the reaction CH3C(CH2)NH2* → CH2C(CH2)NH2* + H* on Si-terminated CoSi2(111) by RPBE//rev-vdW-DF2 => activation barrier relative to the adsorbed reactant 0.92 eV, TS energy vs. gas-phase reactant 0.56 eV
reaction Ru(Me-amd)(CO)2* → Ru(CO)2* + Me-amd* on Ru(10-11), Me-amd: N,N'-dimethylacetamidinate by RPBE//rev-vdW-DF2 => activation barrier relative to the adsorbed reactant 0.58 eV
reaction BC* → B* + C* on Ru/Si-terminated CsCl-type RuSi(110) by optB88-vdW//rev-vdW-DF2 (remark: the same calculation in rev-vdW-DF2 missed its lab check; the surface itself rearranges) => activation barrier relative to the adsorbed reactant 1.36 eV
Ta–H bond scission of TaH* to Ta* + H* over the Si termination of TaSi2(10-12) by r²SCAN+rVV10//rev-vdW-DF2 (remark: the same calculation in rev-vdW-DF2 missed its lab check; the surface itself rearranges) => activation barrier relative to the adsorbed reactant 0.54 eV
formation of SiCH3* and an adsorbed hydrogen atom from SiHCH3* on silicon-terminated C49-type TiSi2(021) (Miller indices for a < c < b) by r²SCAN+rVV10//rev-vdW-DF2 (remark: the same calculation in rev-vdW-DF2 missed its lab check) => activation barrier relative to the adsorbed reactant 0.37 eV
reaction Al(N(CH3)2)(MeCp)* → Al(N(CH3)2)* + (MeCp)* on Al/Sc-terminated Al3Sc(111) by RPBE//rev-vdW-DF2 (remark: the surface itself rearranges) => activation barrier relative to the adsorbed reactant 0.33 eV
the reaction PF* → F* + P* on Ir(111) by RPBE//rev-vdW-DF2 => activation barrier relative to the adsorbed reactant 1.10 eV
decomposition of adsorbed Co(CH2CHCH2)(CO) to adsorbed Co(CH2CHCH2) and adsorbed CO on Al/Co-terminated CoAl(110) by optB88-vdW//rev-vdW-DF2 (remark: the same calculation in rev-vdW-DF2 missed its lab check; the program warned about an electronic state) => activation barrier relative to the adsorbed reactant 0.30 eV
dissociation of adsorbed CH3O into adsorbed HCHO and an adsorbed H atom on Si-terminated PtSi(011) (axes b < a < c) by optB88-vdW//rev-vdW-DF2 (remark: the same calculation in rev-vdW-DF2 missed its lab check) => activation barrier relative to the adsorbed reactant 1.41 eV
reaction Ti(Cp)* → Ti* + (Cp)* on N/Ti-terminated TiN(100) by optB88-vdW//rev-vdW-DF2 (remark: the same calculation in rev-vdW-DF2 missed its lab check; the saddle has no imaginary mode on a rigid slab) => activation barrier relative to the adsorbed reactant 1.66 eV
*NHNH → *NHN + *H over Cu(111) by r²SCAN+rVV10//rev-vdW-DF2 (remark: the same calculation in rev-vdW-DF2 missed its lab check) => activation barrier relative to the adsorbed reactant 1.27 eV, TS energy vs. gas-phase reactant -0.07 eV
cleavage of hydrogen from surface-bound CH2CHCH, with CHCHCH and H both staying adsorbed, on tetragonal WSi2(112) terminated by silicon by r²SCAN+rVV10//rev-vdW-DF2 (remark: the same calculation in rev-vdW-DF2 missed its lab check) => activation barrier relative to the adsorbed reactant 1.63 eV
loss of one H atom from adsorbed N(CH3)2 to the Al/Rh-terminated RhAl(110) surface, leaving CH3NCH2* and H* by RPBE//rev-vdW-DF2 => activation barrier relative to the adsorbed reactant 0.69 eV
surface reaction Rh(cyclo[CCHCHCHCH])(CO)2_ads → Rh(CO)2_ads + cyclo[CCHCHCHCH]_ads on Rh(111) by r²SCAN+rVV10//rev-vdW-DF2 (remark: the same calculation in rev-vdW-DF2 missed its lab check; a ligand is bound by another atom than usual; the saddle has no imaginary mode on a rigid slab; the slab's lower magnetic state isn't used) => activation barrier relative to the adsorbed reactant 0.78 eV
fragmentation of surface-bound SiCl3N(C(CH3)(NCH3))(CH3) into SiCl3 and N,N'-dimethylacetamidinate (Me-amd) adsorbates on IrSi(011) with silicon termination (lattice constants b < a < c), Me-amd: N,N'-dimethylacetamidinate by r²SCAN+rVV10//rev-vdW-DF2 (remark: the same calculation in rev-vdW-DF2 missed its lab check; a lower, chelated state may have been missed; only an estimate, as no saddle converged) => activation barrier relative to the adsorbed reactant 0.79 eV
surface reaction CH3CO_ads → CH3_ads + CO_ads over W(110) by optB88-vdW//rev-vdW-DF2 (remark: the same calculation in rev-vdW-DF2 missed its lab check) => activation barrier relative to the adsorbed reactant 1.51 eV
reaction Ta((CH3)3CN)(NH)* → Ta((CH3)3CNH)N* on N-terminated ε-TaN(10-11) by optB88-vdW//rev-vdW-DF2 (remark: the same calculation in rev-vdW-DF2 missed its lab check) => activation barrier relative to the adsorbed reactant 2.07 eV
elementary step AlHF2* + * → AlF2* + H* on Al3Ta(110) with Al termination by r²SCAN+rVV10//rev-vdW-DF2 (remark: the same calculation in rev-vdW-DF2 missed its lab check; the top lies below the separated reactants or products) => activation barrier relative to the adsorbed reactant 0.64 eV, TS energy vs. gas-phase reactant -1.76 eV
decomposition of adsorbed SiClOCH(CH2N(CH3)2)(CH3) to adsorbed dmap and SiCl on Ni-terminated δ-phase Ni2Si(100) (lattice parameters b < a < c), dmap: 1-dimethylamino-2-propoxide by rev-vdW-DF2 (remark: this method missed its lab check; the barrier may be far too high, as the path may not begin at the reactant's lowest pose) => activation barrier relative to the adsorbed reactant 1.08 eV
reaction SiN(C(CH3)(NCH3))(CH3)* → Me-amd* + Si* on Si-terminated MnP-type RhSi(011) (axes b < a < c), Me-amd: N,N'-dimethylacetamidinate by rev-vdW-DF2 (remark: this method missed its lab check) => activation barrier relative to the adsorbed reactant 0.83 eV
*CH3NH2 → *CH2NH2 + *H over Mo(110) by RPBE//rev-vdW-DF2 => activation barrier relative to the adsorbed reactant 0.91 eV, TS energy vs. gas-phase reactant 0.25 eV
dissociation of adsorbed AlH2(N(CH3)3) into adsorbed AlH2 and adsorbed N(CH3)3 on Al-terminated Al3Ti(110) by rev-vdW-DF2 (remark: this method missed its lab check) => activation barrier relative to the adsorbed reactant 0.59 eV
the reaction CCHCCHC* → CCHC* + CHC* on Ni(111) by RPBE//rev-vdW-DF2 => activation barrier relative to the adsorbed reactant 1.53 eV
the reaction CH3NCH* → CH3NC* + H* on Al/Ir-terminated IrAl(110) by RPBE//rev-vdW-DF2 => activation barrier relative to the adsorbed reactant 1.17 eV